{"compound": "ScOBr/GeS bilayer", "method": "HSE06 with r2SCAN's spin-orbit shift", "calculated band gap of GeS [eV]": 2.38, "calculated band gap of ScOBr [eV]": 4.83}
{"compound": "P4/mcc TaTe4(100) on Pnma SrZnO2(101)", "method": "r2SCAN+rVV10", "remark": "this method failed a lab check: work of separation", "separation work [J/m2]": 0.505}
{"compound": "InGaAs (In content 25%)/InAlAs (In content 62.5%) heterojunction (substrate: InP(001))", "method": "HSE06 + spin-orbit coupling", "conduction band offset ΔE_c (positive if lower in In0.25Ga0.75As) [eV]": 0.289, "valence band offset ΔE_v (positive if lower in In0.625Al0.375As) [eV]": 0.251, "calculated band gap of In0.25Ga0.75As [eV]": 0.609, "calculated band gap of In0.625Al0.375As [eV]": 1.15}
{"compound": "HgCdTe (Hg content 56.25%)/HgCdTe (Hg content 62.5%) heterojunction (substrate: CdTe(001))", "method": "HSE06 + spin-orbit coupling", "conduction band offset ΔE_c (positive if lower in Hg0.5625Cd0.4375Te) [eV]": -0.0757, "valence band offset ΔE_v (positive if lower in Hg0.625Cd0.375Te) [eV]": -0.0302, "calculated band gap of Hg0.5625Cd0.4375Te [eV]": 0.315, "calculated band gap of Hg0.625Cd0.375Te [eV]": 0.210}
{"compound": "ZrMo2(100) [Fd-3m]/MgTe(11-20) [P63mc] junction", "method": "r2SCAN+rVV10", "shortest interfacial contact distance [Å]": 2.77, "interface dipole (ID) [eV]": -0.415}
{"compound": "Al5C3N(0001) [P63/mmc]/SrTiO3(100) [Pm-3m] junction", "method": "r2SCAN+rVV10", "separation work [J/m2]": 1.61, "shortest interfacial contact distance [Å]": 1.91, "interface dipole (ID) [eV]": -0.148}
{"compound": "In0.625Al0.375As0.9375P0.0625/AlGaSb (Al content 87.5%) heterojunction (substrate: GaSb(001))", "method": "HSE06 + spin-orbit coupling", "conduction band offset ΔE_c (positive if lower in In0.625Al0.375As0.9375P0.0625) [eV]": 0.897, "valence band offset ΔE_v (positive if lower in Al0.875Ga0.125Sb) [eV]": -0.332, "calculated band gap of In0.625Al0.375As0.9375P0.0625 [eV]": 0.829, "calculated band gap of Al0.875Ga0.125Sb [eV]": 1.39}
{"compound": "ML SnS on a Ru(0001) electrode", "method": "r2SCAN+rVV10", "remark": "the sheet didn't stay whole", "work of separation without relaxation [J/m2]": 2.97, "equilibrium interlayer distance d_eq [Å]": 2.37, "WF of the contact [eV]": 5.08, "vacuum-level shift ΔE_vac upon sheet adsorption [eV]": -0.717}
{"compound": "P4/nmm Ta2Se(001) on P63mc AlN(10-10)", "method": "r2SCAN+rVV10", "remark": "this method failed a lab check: work of separation", "separation work [J/m2]": 0.582}
{"compound": "ZrO2(101) [P42/nmc] deposited on HfGeO4(112) [I41/a], lattice match 2", "method": "r2SCAN+rVV10 with HSE06 band edges", "valence band offset ΔE_v (positive if lower in HfGeO4) [eV]": -0.193, "conduction band offset ΔE_c (positive if lower in HfGeO4) [eV]": -0.744}
{"compound": "Ru(0001) on ZnO(11−20) (wurtzite structure)", "method": "r2SCAN+rVV10", "interlayer distance at the interface [Å]": 2.09}
{"compound": "CoGa(110) [Pm-3m]/GdTaO4(001) [P2/c] junction, lattice match 3", "method": "r2SCAN+rVV10", "shortest interfacial contact distance [Å]": 1.98, "interface dipole (ID) [eV]": 0.787}
{"compound": "ZrO2(100) [P42/nmc] deposited on Dy2O3(110) [Ia-3]", "method": "r2SCAN+rVV10 with HSE06 band edges", "remark": "4f levels left out", "valence band offset ΔE_v (positive if lower in Dy2O3) [eV]": 0.0645, "conduction band offset ΔE_c (positive if lower in Dy2O3) [eV]": 0.265}
{"compound": "CdSSe (Se content 81.25%)/InPSb (Sb content 12.5%) heterojunction (substrate: GaSb(110))", "method": "HSE06 + spin-orbit coupling", "remark": "this method failed a lab check: barrier for electrons", "conduction band offset ΔE_c (positive if lower in CdS0.1875Se0.8125) [eV]": -0.0495}
{"compound": "BaSn0.5Ti0.5O3/La0.5Y0.5Ga0.5In0.5O3 heterojunction (substrate: GdScO3(001))", "method": "a dielectric-dependent hybrid + spin-orbit coupling", "remark": "this method failed a lab check: barrier for electrons", "conduction band offset ΔE_c (positive if lower in BaSn0.5Ti0.5O3) [eV]": 0.476}
{"compound": "AgCuS(100) [Cmcm]/Ag2ZnSiS4(010) [Pc] junction", "method": "r2SCAN+rVV10", "separation work [J/m2]": 0.627, "shortest interfacial contact distance [Å]": 2.26, "interface dipole (ID) [eV]": 0.0225}
{"compound": "R-3m CdCl2(0001) on P63mc ZnO(0001)A", "method": "r2SCAN+rVV10", "separation work [J/m2]": 0.751, "shortest interfacial contact distance [Å]": 2.08, "interface dipole (ID) [eV]": -0.425}
{"compound": "Ti3SiC2(0001) [P63/mmc] contact on BaCO3(100) [Pnma]", "method": "r2SCAN+rVV10 with HSE06 band edges", "remark": "this method failed a lab check: a barrier's change between two metals on one substrate", "E_c − E_F at the interface [eV]": 2.01, "E_F − E_v at the interface [eV]": 4.25}
{"compound": "SnO/MoSi2N4 bilayer", "method": "r2SCAN+rVV10", "adhesion energy [meV/Å^2]": 13.4, "van der Waals gap [Å]": 3.77, "interfacial dipole shift [eV]": 0.139}
{"compound": "Ag(111) [Fm-3m]/Rb2S3(110) [Cmc21] junction", "method": "r2SCAN+rVV10", "shortest interfacial contact distance [Å]": 2.68, "interface dipole (ID) [eV]": 1.71}
{"compound": "SrTiO3(100) [Pm-3m]/PbS(100) [Fm-3m] junction", "method": "r2SCAN+rVV10", "separation work [J/m2]": 0.600, "shortest interfacial contact distance [Å]": 2.61, "interface dipole (ID) [eV]": 0.347}
{"compound": "Fm-3m Pt(100) on F-43m SiC(100)", "method": "r2SCAN+rVV10 with HSE06 band edges", "remark": "this method failed a lab check: a barrier's change between two metals on one substrate", "E_c − E_F at the interface [eV]": 0.576, "E_F − E_v at the interface [eV]": 1.65, "experiment": "Pt on SiC: Schottky barrier for electrons 1.7 eV (300 K, n-type, highest reported value)"}
{"compound": "Pt(001) on YOF(0001) (rhombohedral oxyfluoride structure)", "method": "r2SCAN+rVV10", "interlayer distance at the interface [Å]": 2.49}
{"compound": "β-Al0.75In0.5Ga0.75O3/β-Ga2O3 on β-Ga2O3(001)", "method": "a dielectric-dependent hybrid + spin-orbit coupling", "remark": "this method failed a lab check: barrier for holes", "valence band offset ΔE_v (positive if lower in β-Ga2O3) [eV]": 0.112}